First-principles data

MS0 predicts that TaRuC [P-62m] has a cell volume per atom of 12 Å³/atom.
SOGGA gives chalcopyrite cadmium silicon arsenide [No. 122] a cell volume per atom of 23 Å³/atom.